Calculated properties

- TaWPd6 (Pmm2): DFT-r2SCAN occupation n_5d per Ta atom 3.7, DOS-weighted average of E − E_F over occupied Ta 5d states -3.26 eV, occupation n_5d per W atom 4.8, DOS-weighted average of E − E_F over occupied W 5d states -3.00 eV, occupation n_4d per Pd atom 9.2, DOS-weighted average of E − E_F over occupied Pd 4d states -3.66 eV
- Rb2NaCeAt6 (Fm-3m): r2SCAN+rVV10 distance to the convex hull 87 meV atom⁻¹, density 5.31 g/cm^3
- MnRuRhGe (F-43m): DFT-r2SCAN magnetization M 0.00 μB per atom
- Mg4MnN4 (P-1): DFT-r2SCAN maximum integrated spin magnetization within an atomic sphere 2.25 μ_B
- BaCu(SeO3)2 (P2_1/c): r2SCAN+U mean Bader basin volume V_Bader of Ba 24.2 Å3, mean Bader basin volume V_Bader of Cu 10.4 Å3, mean Bader basin volume V_Bader of Se 17.4 Å3, mean Bader basin volume V_Bader of O 14.5 Å3
- Ir3Zn (C2/m): DFT-r2SCAN interband contribution to ε_2 at 0.5 eV 93, interband contribution to ε_2 at 0.75 eV 98, interband contribution to ε_2 at 1 eV 65, interband contribution to ε_2 at 1.25 eV 50, interband contribution to ε_2 at 1.5 eV 44, interband contribution to ε_2 at 2 eV 35
- Mg8Pt (I4/mmm): DFT-r2SCAN cell volume per atom 20.2 Å3/atom
- BaMg5Pt2 (Immm): DFT-r2SCAN electronic density of states N(E_F) with SO coupling 0.54 per eV per atom